Simulation summary

At the rev-vdW-DF2 level, TiF2/Al-terminated Al3Ti(110) with an C precoverage of 10.7 nm⁻² (1.4 nm² cell) (remark: the surface itself rearranges; the layer rearranges into a lower form than its reference; an adsorbed state may be short-lived; the layer has a lower arrangement that the search missed; may include a further rebuilding of the surface) shows a Δφ on adsorption of 0.17 eV and a highest harmonic wavenumber of the adsorbate of 465 cm-1.